DFT results

Calculations on the beryllium–chlorine neutral-atom pair in isolation (for the lowest state found, signed by the polarity of the chlorine end) with scalar-relativistic r²SCAN yield a permanent dipole moment (PDM) at R = 0.7 Å of 2.25 D, a permanent dipole moment (PDM) at R = 0.8 Å of 1.90 D, a permanent dipole moment (PDM) at R = 0.9 Å of 1.62 D, a permanent dipole moment (PDM) at R = 1 Å of 1.56 D, a permanent dipole moment (PDM) at R = 1.1 Å of 1.48 D and a permanent dipole moment (PDM) at R = 1.2 Å of 1.32 D.
With DFT (r2SCAN), we obtain for an O atom (bonded to 1 In and 2 Ga; 2.90 Å from the defect) at an O vacancy holding two H (charge 0; as two H on metals; the missing O was bonded to 2 Ga and 2 Zn; nearest metals Ga at 1.8 Å, Zn at 2.1 Å, Ga at 2.7 Å, Zn at 2.7 Å and Zn at 3.6 Å) in a-InGaZnO4 at a low density of 5.24 g/cm³ (remark: such values missed their lab check; a learned potential made the glass; includes a lasting rearrangement of the glass) an oxygen-17 quadrupolar coupling C_Q of 4.46 MHz and a quadrupolar asymmetry parameter η_Q of 0.20.